Formula & System & Method & Remark & Reaction energy per molecule for raising the grafting density from 0 to 0.9 nm⁻² [eV] & Reaction energy per molecule for raising the grafting density from 0.9 to 1.7 nm⁻² [eV] & Reaction energy per molecule for raising the grafting density from 1.7 to 2.6 nm⁻² [eV] & Reaction energy per molecule for raising the grafting density from 2.6 to 3.4 nm⁻² [eV] & Reaction energy per molecule for raising the grafting density from 3.4 to 4.3 nm⁻² [eV] \\
\hline
a-Si$_{3}$N$_{4}$ surface bearing 4.3 NH$_{2}$ groups and 4.3 NH groups per nm² & inhibitor layer of methanethiol (bound by MeSH + NH2* → CH3S* + NH3), 1.16 nm² of surface per supercell & r2SCAN+rVV10 & this method missed its lab check on layers' densities and losses; one patch of a glass that a learned potential made; the slab has a lower form; this layer may not form & -0.20 & -0.18 & -0.09 & 0.05 & 0.53 \\